Calculated properties

formula  system  functional  remark  IP − IP_bare (each from the bulk valence band edge and averaged over both faces) [eV]
antipolar o-HfO2 (100) film (Pbca, freestanding, 6 cation layers thick)  4 adsorbed H2O per face per 26 Å² surface unit cell, indices based on a 10.0 × 5.2 × 5.0 Å unit cell  HSE06 on r2SCAN+rVV10 geometries  not checked against measurements; the bare film is only metastable; some molecules are loosely bound and turn easily; sensitive to the arrangement of H  0.05
isolated slab with 8 metal-atom layers built from bulk P42/nmc ZrO2 in the (112) orientation  3 adsorbed H2O per face per 37 Å² surface unit cell, indices based on a 3.6 × 3.6 × 5.2 Å unit cell  r2SCAN+rVV10  not checked against measurements; the bare film is only metastable; it may have no barrier to the lower form; some molecules are loosely bound and turn easily; sensitive to the arrangement of H; only metastable  0.15
a free-standing (110) film of 10 cation layers cut from rock salt (Fm-3m) AlN  2×2 cell, with 2 HF taken up on each face per 46 Å² cell  one-shot HSE06 on r2SCAN+rVV10 orbitals and geometries  not checked against measurements; sensitive to the arrangement of H  -0.26
isolated slab with 6 metal-atom layers built from bulk P42/nmc Hf0.5Zr0.5O2 in the (001) orientation  2 NH-for-O substitution(s) per 26 Å² surface cell on each side, layer-by-layer Hf/Zr ordering, indices of the 3.6 × 3.6 × 5.2 Å bulk cell  r2SCAN+rVV10  not checked against measurements; the bare film is only metastable; it may have no barrier to the lower form; sensitive to the arrangement of H; only metastable  -1.82